{"formula": "an N vacancy with added O near the interface of Si3N4 on the polar faces of Al0.25Ga0.75N", "case": "1.4 Å into the Al0.25Ga0.75N from interface 1, the metal face, (0001), of Al0.25Ga0.75N against Si3N4", "xc": "TASK", "remark": "one site in one model; shallow levels aren't counted", "stable charge state across the Al0.25Ga0.75N band gap [e]": 1}
{"formula": "amorphous mixed oxide of indium, gallium and zinc in the atomic proportions 2:1:3", "case": "Zn atom (bonded to 4 O; to 5 O without the defect; 2.94 Å from the defect) at an O vacancy holding one H (charge -1; as H on metal; the missing O was bonded to 2 In and 2 Zn; nearest metals In at 1.4 Å, In at 2.3 Å, Zn at 2.4 Å, Zn at 3.1 Å and Zn at 3.1 Å)", "xc": "DFT (r2SCAN)", "remark": "such values missed their lab check; a learned potential made the glass; it may ionize in a larger cell; metals trap two of the electrons, and in HSE06 such forms are almost never as stable as charge +1", "zinc-67 quadrupolar coupling C_Q [MHz]": -16.7, "EFG tensor asymmetry": 0.72}
{"formula": "amorphous Ga2O3", "case": "Ga atom (bonded to 4 O; 3.32 Å from the defect) at an O vacancy holding one H (charge -1; as H on metal; the missing O was bonded to 3 Ga; nearest metals Ga at 1.5 Å, Ga at 1.7 Å, Ga at 2.0 Å, Ga at 3.1 Å and Ga at 3.3 Å)", "xc": "LAK on r²SCAN geometries", "remark": "such values missed their lab check; a learned potential made the glass; metals trap two of the electrons", "NQCC C_Q for Ga-71 [MHz]": 14.9}
{"formula": "m-zirconium oxide", "case": "aluminum-on-zirconium substitution neighboring an oxygen vacancy (Al_Zr–V_O), charge 0, spin 1/2, on the O site with 3 Zr at a mean 2.09 Å, about C1 symmetry, nucleus: O with 4 Zr at 2.16 to 2.28 Å, 2.23 Å from the atom with the most spin", "xc": "r²SCAN on HSE06 geometries", "remark": "in a test radical the isotropic part was over 25% off the all-electron value", "isotropic hyperfine interaction with the oxygen-17 nucleus [MHz]": -7.47, "axial component of the ¹⁷O hyperfine tensor, (A∥ − A_iso)/2 [MHz]": -1.50}
{"formula": "the transition state of the gas-phase ligand exchange Ni(CH2CHCH2)Cp + Al(C2H5)3 → Ni(C2H5)Cp + Al(CH2CHCH2)(C2H5)2", "case": "singlet path, step 2 of 2", "xc": "ωB97X-D3(BJ)", "remark": "spin-contaminated", "imaginary frequency ν‡ (absolute value) [cm⁻¹]": 127, "Ni–Al distance for the extra bond between the two reactants [Å]": 2.70, "Ni-Al MBO (additional reactant–reactant bond)": 0.19, "Ni–C distance for the extra bond between the two reactants [Å]": 2.19, "Ni-C MBO (additional reactant–reactant bond)": 0.29, "Ni–H distance for the extra bond between the two reactants [Å]": 1.78}
{"formula": "HfSiO4", "sg": "I41/amd", "case": "vanadium (V, which isn't a vacancy) on Hf's site, net spin 0 μB at charge +1 and 1 μB at charge 0", "xc": "hybrid DFT (HSE06)", "remark": "such barriers missed their lab check, and real ones can be far lower", "classical barrier for hole capture at charge state 0 (configuration-coordinate diagram) [eV]": 0.04, "Marcus barrier for valence-band hole capture by the 0 charge state [eV]": 0.03}
{"formula": "clean cobalt (0001) surface", "case": "ordered monolayer of the carboxylic acid C8H8O2 (R-COOH → RCOO* + ½ H2, R = benzyl), molecules packed at 3.81 per nm², 2 to a cell", "xc": "optB88-vdW on rev-vdW-DF2 geometries", "remark": "not checked against measurements", "ΔE_rxn per molecule (vs uncoated surface + gas, negative if favourable) [eV]": -1.76}
{"formula": "bare TaC(100)", "case": "etch step XeF2(g) → 2 F (each on 1 Ta) + Xe (on 1 Ta) (XeF2 breaking its Xe-F bond), 1.29 nm² cell", "xc": "r²SCAN+rVV10", "zero-point vibrational energy correction to the reaction energy, separated reactants to product [eV]": 0.04}
{"formula": "α-cristobalite SiO2(101) with 4.9 single silanols per nm²", "case": "reaction O-H* + Nb(OEt)5 → O-Nb(OEt)4* + EtOH (first ligand exchange), 1.63 nm² cell", "xc": "r²SCAN+rVV10", "final length of the Nb-O bond formed in the reaction [Å]": 1.95}
{"formula": "the third transition state in the aqueous cleavage of the Si-N bond of Si(OSiH3)3-NHSiH3 (a cluster model of silicon oxynitride) by HO2⁻ (keeping its O-O bond)", "case": "3 further explicit waters, etchant at 1 mol/L, associative path; at this point: Si-N breaks", "xc": "B3LYP-D4/C-PCM", "internuclear distance of the scissile Si–N bond to the leaving group [Å]": 2.615, "imaginary frequency (absolute value) [cm⁻¹]": 96}
{"formula": "IGZO (ZnInGaO4)", "sg": "R3m, No. 160", "case": "silver-on-gallium substitution (Ag_Ga), ordered model, charge q = 0", "xc": "DFT (r2SCAN)", "distance between Ag and its nearest O neighbour [Å]": 1.98, "bond-stretching force constant k between Ag and its nearest O neighbor [eV/Å²]": 12.9, "separation of silver from its 2nd nearest neighbouring oxygen atom [Å]": 2.00, "k_stretch(Ag–O) for the 2nd closest O atom to Ag [eV/Å²]": 11.0, "distance from Ag to each of its 3rd to 5th closest O neighbors [Å]": 2.13, "Ag–O bond-stretching force constant k (3rd–5th closest O atoms) [eV/Å²]": 4.5}
{"formula": "Cl absorbed at a subsurface interstitial site of the Mo/Si-terminated tetragonal MoSi2(110) surface", "case": "energetically most favourable site 2.15–4.3 Å into the slab, at 1.9 Cl atoms per square nanometre", "xc": "rev-vdW-DF2", "remark": "metastable, as a structure with a displaced host atom lies over 1 eV lower", "height of Cl relative to the top atomic plane of the clean surface [Å]": -3.38, "nearest Cl–Mo separation [Å]": 2.20, "nearest Cl–Si separation [Å]": 2.21, "Bader charge on Cl [e]": -1.05}
{"formula": "α-aluminium oxide", "sg": "R-3c, No. 167", "case": "molybdenum-on-aluminum substitution (Mo_Al), M_tot = 2 μ_B at q = +1, M_tot = 3 μ_B at q = 0", "xc": "hybrid DFT (HSE06)", "generalized coordinate change ΔQ, charge states +1/0 [amu^½ Å]": 0.90, "peak atomic displacement for the +1/0 charge-state pair [Å]": 0.08}
{"formula": "(10-10) face of GaN with no preadsorbed species", "case": "etch step ClF3(g) → ClF (on 1 N) + 2 F (each on 1 Ga) (ClF3 breaking its Cl-F bond), computational cell spanning 0.99 nm² in the surface plane", "xc": "r²SCAN+rVV10", "remark": "the path was followed in a higher electronic state", "change in the slab's outward dipole per simulation cell from the unreacted surface to the products before desorption [e Å]": -0.87}
{"formula": "lone Rh atom adsorbed on H-covered Si(100)-2×1 (two H per dimer, one on each Si atom)", "xc": "r²SCAN+rVV10", "remark": "this method missed its lab check on barriers; the adatom is metastable, as it's lower once it enters or rearranges the surface; it may sink or react before it hops; it lies within the top layers, so is no ordinary adatom", "hopping diffusion barrier E_hop along the lowest-barrier direction [eV]": 0.706, "hopping diffusion barrier along the second easiest direction [eV]": 1.296}
{"formula": "o-hafnium dioxide", "sg": "Pca2_1, No. 29", "case": "carbon-on-oxygen substitution neighboring a titanium-on-hafnium substitution (C_O–Ti_Hf), charge +1, spin 1/2, on the O site with 3 Hf at a mean 2.10 Å, about C1 symmetry, nucleus: Hf with 7 O at 2.09 to 2.27 Å, 3.11 Å from the atom with the most spin", "xc": "DD-PBE0 on HSE06 geometries", "remark": "hardly checked against measurements for such a metal; this charge is never the stable one; the electron may be partly the host's own; the isotropic part lacks core polarization", "isotropic component of the ¹⁷⁷Hf hyperfine tensor [MHz]": 19.3, "dipolar ¹⁷⁷Hf hyperfine coupling constant T (A∥ = a_iso + 2T) [MHz]": 1.48}
{"formula": "β-trisilicon tetranitride", "case": "iridium interstitial (Ir_i), charge +3, atom: N with 3 Si at 1.78 to 1.82 Å and 1 Ir at 2.27 Å, 2.3 Å from the defect", "xc": "HSE06 ΔSCF on r²SCAN geometries", "remark": "such values missed their lab check", "nitrogen 1s core-electron binding energy minus its value at the same site in the defect-free lattice [eV]": 2.59, "N 1s core-level binding energy shift relative to the average over N sites in the perfect crystal [eV]": 2.69}
{"formula": "NbB2", "sg": "P6/mmm", "case": "interstitial Cl, most stable site, Cl next to 1 B, Cl taken from Cl2 gas", "xc": "DFT (r2SCAN)", "remark": "not checked against measurements; the real crystal is probably full of vacancies, unlike this ideal one; the small cell strains the interstitial, raising its energy", "E_sol (no ZPE) [eV]": 11.28, "E_sol (with ZPE) [eV]": 11.35}
{"formula": "dinickel silicide (Ni2Si)", "sg": "Pnma, No. 62", "case": "argon interstitial (Ar_i), another low site, Ar takes a site of Si and pushes that atom out, Ar next to 10 Ni and 1 Si, host Si/Ni displaced off the lattice sites, 0.21 Å from the nearest ideal Si site", "xc": "DFT (r2SCAN)", "remark": "rough, from a coarse k-mesh", "V_rel [Å3]": 28.8}
{"formula": "reaction AlH3(N(CH3)3)* → AlH2(N(CH3)3)* + H* on Al/Ir-terminated IrAl(110) precovered with 15.6 Ir per nm²", "case": "1.02 nm² of surface per periodic cell", "xc": "harmonic transition-state theory on rev-vdW-DF2", "remark": "this method missed its lab check on clean surfaces' barriers; a bond is so stretched that an adsorbate may be little more than its pieces; an adsorbed state may be short-lived; it may split as it lands; may be too fast, as any rise to the separated fragments isn't counted", "log10 of the forward rate coefficient in s⁻¹ at 200 °C": 12.2, "log10 of the forward rate coefficient in s⁻¹ at 300 °C": 12.3, "log10 of the forward rate coefficient in s⁻¹ at 400 °C": 12.4}
{"formula": "C", "sg": "Fd-3m", "case": "Be on C's site next to O on C's site, net spin 1 μB at charge +1 and 0 μB at charge 0", "xc": "HISS", "remark": "such values missed their lab check", "Franck–Condon relaxation energy in charge state +1 after a vertical transition from charge state 0 [eV]": 0.38, "Huang–Rhys factor in charge state +1, starting from the geometry of charge state 0": 3.5, "effective phonon energy ħΩ in charge state +1, along the +1/0 configuration coordinate [meV]": 108, "Franck–Condon relaxation energy in charge state 0 after a vertical transition from charge state +1 [eV]": 0.45, "Huang–Rhys factor in charge state 0, starting from the geometry of charge state +1": 3.5, "effective phonon energy ħΩ in charge state 0, along the +1/0 configuration coordinate [meV]": 128}
{"formula": "C2H2* → CHC* + H* on η2-CuAl(001) (Al/Cu-terminated, axis convention b < c < a)", "xc": "RPBE//rev-vdW-DF2", "remark": "not checked against measurements", "reaction energy for separately adsorbed reactants and products [eV]": 0.95}
{"formula": "ordered Ga0.75Al0.25P", "sg": "P-43m, No. 215", "case": "barium-on-gallium substitution (Ba_Ga), ordered alloy, chemical potentials referenced to the elemental phases", "xc": "hybrid DFT (HSE06)", "remark": "not checked against measurements", "defect formation enthalpy with the Fermi energy at midgap [eV]": 2.46, "favored charge state for the Fermi level at the gap center [e]": -1, "formation energy (charge +1, Fermi level at VBM) [eV]": 2.31, "formation energy (charge 0, Fermi level at VBM) [eV]": 2.64, "formation energy (charge -1, Fermi level at VBM) [eV]": 3.60}
{"formula": "non-crystalline In-Ga oxide of metal composition In:Ga = 1:5", "case": "Ga atom (neighbours O at 1.81, 1.84, 1.85 and 1.88 Å; nearest metal Ga at 2.99 Å; 2.52 Å from the defect) at interstitial H (charge +1; as a hydroxyl; nearest metals Ga at 2.3 Å, Ga at 2.5 Å, Ga at 2.7 Å, In at 2.9 Å and In at 3.1 Å)", "xc": "DFT (r2SCAN)", "remark": "such values missed their lab check; a learned potential made the glass", "NQCC C_Q for Ga-71 [MHz]": 19.8, "EFG tensor asymmetry": 0.47}
{"formula": "the gas-phase protolysis MoOCl3I + HI → MoOCl2I2 + HCl", "xc": "CCSD(T)//ωB97X-D3(BJ)", "remark": "the same calculation in ωB97M-V missed its lab check on activation energies; its basis overbinds saddles with such heavy atoms, so the barrier is probably too low", "activation enthalpy ΔH‡ at 298 K for the singlet pathway from isolated reactants [kJ/mol]": 35.1}
{"formula": "sublimation Ga2(C3H7S)6(s) → Ga2(C3H7S)6(g) (C3H7S has SMILES CC(C)[S-])", "case": "molecular crystal, space group P-1, 1 formula unit per primitive cell, hypothetical, built from the Al analogue's crystal structure with Al swapped out, one ordered configuration of a disordered crystal", "xc": "PBE0-D4//rev-vdW-DF2", "remark": "the same calculation in rev-vdW-DF2 missed its lab check on differences between like compounds", "enthalpy change on sublimation at 298 K [kJ/mol]": 138.0}
{"formula": "SiH4* decomposition to SiH3* and H* on the (111) face of iridium carrying 1.9 acetylacetonate groups per square nanometer", "case": "1.61 nm² cell, acac: acetylacetonate", "xc": "harmonic transition-state theory on optB88-vdW//rev-vdW-DF2", "remark": "the same calculation in rev-vdW-DF2 missed its lab check on clean surfaces' barriers; the path may rise further; any barrier to entering the layer is left out; only an estimate, as no saddle converged", "log₁₀ of the reaction probability per gas-surface collision at 300 °C, without blocking by the layer": -1.4}
{"formula": "acid dissociation [Fe(C2H6O7P2)(H2O)4] ⇌ [Fe(C2H5O7P2)(H2O)4]⁻ + H⁺ in water", "case": "ligand, in any protonation state: 1-hydroxyethane-1,1-diphosphonate", "xc": "PBE0-D3(BJ)/SMD//B3LYP-D4 with no outer waters and a literature proton hydration energy", "remark": "the same calculation in ωB97M-V/SMD missed its lab check; the method's mean absolute error on like measurements is 4.1 log units", "negative base-10 logarithm of the acid dissociation constant at 25 °C": 7.2}
{"formula": "gaseous (CF3)2CO", "case": "name: hexafluoroacetone", "xc": "G0W0@ωB97X-D3(BJ)//ωB97X-D3(BJ)", "remark": "not checked against measurements", "binding energy of the occupied level numbered 16 from the HOMO, degenerate sets counted once [eV]": 39.2}
{"formula": "amorphous mixed oxide of indium, gallium and zinc in the atomic proportions 1:3:6", "case": "Zn atom (neighbours O at 1.96, 1.98, 2.01, 2.08 and 2.28 Å; nearest metal Ga at 2.86 Å; 4.99 Å from the defect) at an O vacancy holding one H (charge 0; as H on metal; the missing O was bonded to 1 In, 1 Ga and 1 Zn; nearest metals Ga at 2.1 Å, Zn at 2.2 Å, In at 2.2 Å, Zn at 3.3 Å and Zn at 3.5 Å)", "xc": "LAK on r²SCAN geometries", "remark": "a learned potential made the glass; it may ionize in a larger cell; this form is never the stable one in HSE06", "s-orbital spin population in the atom's PAW sphere [electrons]": 0.007, "α minus β p-electron population in the atom's PAW sphere [electrons]": 0.003, "spin-up minus spin-down d occupation in the atom's PAW sphere [electrons]": 0.000}
{"formula": "product complex of the gas-phase protolysis Rh(EtCp)(chd) + CH3OH → Rh(CH3O)(chd) + EtCpH", "case": "singlet; EtCpH: 1-ethylcyclopentadiene, chd: 1,3-cyclohexadiene", "xc": "ωB97X-D3(BJ)", "entropy with respect to the infinitely separated reactants (298 K, 1 bar) [J/(mol K)]": -161.3, "Hirshfeld fragment charge (first reactant) [e]": 0.29}
{"formula": "non-crystalline In-Ga oxide of metal composition In:Ga = 1:1", "case": "Ga atom (bonded to 4 O; 3.00 Å from the defect) at an O vacancy (charge 0; the missing O was bonded to 1 In and 2 Ga; nearest metals In at 1.5 Å, Ga at 1.8 Å, Ga at 2.5 Å, Ga at 3.0 Å and Ga at 3.6 Å)", "xc": "DFT (r2SCAN)", "remark": "not checked against measurements; a learned potential made the glass; with the core hole its sign may differ", "Ga 1s binding energy shift in the initial-state approximation, relative to the Ga mean in the pristine film [eV]": 0.27, "change in the atom's initial-state Ga 1s binding energy on introducing the defect [eV]": -0.01}